formula, system, functional, result
β-gallium sesquioxide, "Ti_Ga-H_i complex, charge +1, at a 6-fold site of Ga, C1 symmetry", PBEsol at r2SCAN's lattice, bond length H-O (at the defect) 1.010 Å; distance H···O (to the nearest acceptor that the defect's H faces) 1.768 Å
cubic scandium sesquioxide, "Va_Sc-H_i complex, charge 0, C1 symmetry", RPBE at r2SCAN's lattice, bond length H-O (at the defect) 0.990 Å; distance H···O (to the nearest acceptor that the defect's H faces) 1.885 Å; bond length O-O (at the defect) 1.514 Å